DFT results

O vacancy with added NH near the interface of amorphous Al2O3 on bixbyite In2O3(001), in bixbyite In2O3, 0.0 Å from interface 1 | TASK (remark: one site in one model; one charge is only metastable; the glass itself may hold the carrier; the same calculation in HSE06 missed its lab check) | +2/+1 ionization level above the VBM of bixbyite In2O3 -0.53 eV | +2/0 ionization level above the VBM of bixbyite In2O3 -0.33 eV | +1/0 ionization level above the VBM of bixbyite In2O3 -0.14 eV